Simulation summary

HSE06 hybrid DFT gives the Bi_As defect in cadmium diarsenide (I4122, tetragonal) (dopant: Bi, 25%) a cell length c of 4.830 angstrom, a mean dopant–neighbour distance over the 4 closest atoms of 2.873 angstrom and a relative change in mean atomic volume of 7.372 %.

r2SCAN meta-GGA gives the Ag_Pd defect (site 4 of 4) in Y3Pd8Au (Cm, monoclinic) (1 of 24 replaced) a cell length c of 9.357 angstrom, a mean dopant–neighbour distance over the 12 closest atoms of 2.905 angstrom and a relative change in mean atomic volume of 0.359 %.